Crystal, Symmetry, System, Method, Remark, Result
theta-Al2O3, -, "H–vacancy complex (H_i–V_Al), charge -1, spin 1/2, on the Al site with 4 O at a mean 1.77 Å, about Cs symmetry, nucleus: Al with 4 O at 1.73 to 1.79 Å, 3.19 Å from the atom with the most spin", DD-PBE0 on HSE06 geometries, "the sign means little, as η is near 1", ²⁷Al quadrupolar coupling constant -5.16 MHz
α-quartz GeO2, -, "N–Al complex (NO–AlGe), charge 0, spin 1, about C1 symmetry, nucleus: Al with 3 O at 1.70 to 1.71 Å and 1 N at 1.97 Å, part of the defect, 1.97 Å from the atom with the most spin", HSE06, -, ²⁷Al quadrupolar coupling constant 17.5 MHz; η_EFG 0.26; spin-up minus spin-down electron count in the atom's Voronoi cell -0.002 electrons; integrated s spin density inside the atomic PAW sphere -0.003 electrons; PAW-sphere p spin population of the atom -0.006 electrons; integrated d spin density inside the atomic PAW sphere 0.001 electrons
wurtzite AlN, P63mc, "Hf on Al's site, charge -1, spin 1, about Cs symmetry, nucleus: Al with 4 N at 1.87 to 1.90 Å, 3.07 Å from the atom with the most spin", PBEsol on HSE06 geometries, the ground state is unsure, ²⁷Al quadrupolar coupling constant -1.47 MHz; spin-up minus spin-down electron count in the atom's Voronoi cell 0.017 electrons
HfSiO4, I41/amd, "Al on Si's site next to La on Hf's site, charge -1, spin 1/2, about C1 symmetry, nucleus: Al with 4 O at 1.69 to 1.75 Å, part of the defect, 1.75 Å from the atom with the most spin", PBEsol on HSE06 geometries, -, ²⁷Al quadrupolar coupling constant -10.8 MHz; spin-up minus spin-down electron count in the atom's Voronoi cell -0.006 electrons
rutile TiO2, -, "F–Al complex (FO–AlTi), charge +1, spin 1/2, about C1 symmetry, nucleus: Al with 5 O at 1.85 to 1.94 Å and 1 F at 1.92 Å, part of the defect, 1.94 Å from the atom with the most spin", HSE06, "the sign means little, as η is near 1", ²⁷Al quadrupolar coupling constant 3.76 MHz; η_EFG 0.97
alpha-quartz SiO2, P3221, "Al on Si's site next to interstitial Li, charge +1, spin 1/2, about C1 symmetry, nucleus: Al with 4 O at 1.67 to 1.82 Å and 1 Li at 2.58 Å, part of the defect, 1.82 Å from the atom with the most spin", r2SCAN on HSE06 geometries, "HSE06, which gave the structure, may spread the hole too far", ²⁷Al quadrupolar coupling constant -11.3 MHz; spin-up minus spin-down electron count in the atom's Voronoi cell -0.009 electrons
ZrSiO4, I4_1/amd, "F–Al complex (FO–AlSi), charge -1, spin 1/2, about Cs symmetry, nucleus: Al with 3 O at 1.70 to 1.71 Å and 1 F at 1.74 Å, part of the defect, 3.86 Å from the atom with the most spin", DD-PBE0 on HSE06 geometries, "the sign means little, as η is near 1", ²⁷Al quadrupolar coupling constant 14.8 MHz
bixbyite Y2O3, -, "vacancy–Al complex (VO–AlY), charge -1, spin 1/2, on the Y site with 6 O at a mean 2.28 Å, about C1 symmetry, nucleus: Al with 2 O at 1.80 to 1.81 Å, part of the defect, 3.31 Å from the atom with the most spin", r2SCAN on HSE06 geometries, -, ²⁷Al quadrupolar coupling constant 19.5 MHz; spin-up minus spin-down electron count in the atom's Voronoi cell 0.103 electrons